When W3MoO12 (Pmmm) is calculated with PBEsol (remark: doubtful), the me* is 0.22 m₀.

We ran r2SCAN+D3(BJ) on C6H2B2Br2Se4 (P-1) (on the lattice of C6H2B2Cl2Se4) and found that its me* is 1.43 m₀.

When CaB4O7 (Cmcm) (+2.4% biaxial strain in the (001) plane) is calculated with mBJ (remark: doubtful), the me* is 3.45 m₀.

We ran optB86b-vdW on CH2ClI (Pna2_1) (at 4 GPa) and found that its me* is 1.14 m₀.